We ran GW (G0W0 from r²SCAN) on cubic CLiSc (space group F-43m) and found that its calculated smallest direct gap is 1.671 eV.
When monoclinic AgCoSe$_2$ (space group C2/m) is calculated with r2SCAN meta-GGA (remark: doubtful: the gap is so narrow that the bands may be crossed or inverted), the calculated band gap is 0.06 eV.
When monoclinic Ga$_2$S$_2$Se (space group Cm) is calculated with DFT-LDA, the energy of formation is -0.70 eV/atom.
We ran DFT (PBEsol) on cubic CuPtScSn (space group F-43m) (remark: without LO-TO splitting) and found that its top optical phonon is 221 cm-1.